1. ordered CdSe0.25Te0.75 in P3m1, no. 156: HSE12 calculated E_g 1.49 eV
2. GeSc4Se7 in P-3m1, no. 164, +2.25% uniaxial strain along [11-20]: r2SCAN calculated E_g 1.25 eV